Crystal; Symmetry; Functional; Volume per atom [Å³ per atom]
YBiSc2(BO3)4; P1, no. 1; HSEsol; 11.2